DFT results

MoSe2(1L)/In2S3(1L) stack (polar In2S3, α-In2Se3 prototype), 2×2/√3×√3 interface, twist θ = 30°, polar sheet strained to commensurability, its P away from MoSe2, contact on its CN = 6 side by HSE06-D3(BJ) on r²SCAN+rVV10 geometries (remark: not checked against measurements) → vacuum-to-vacuum electrostatic potential step (top minus bottom) -1.605 V
monolayer ZrSe2 on a polar monolayer of α-In2Se3-type Ga2Se3, 1×1 on 1×1 cells, the polar layer strained to fit, the polar layer's dipole away from ZrSe2, which lies on its sixfold side by rev-vdW-DF2 (remark: not checked against measurements) → vacuum-to-vacuum electrostatic potential step (top minus bottom) -1.118 V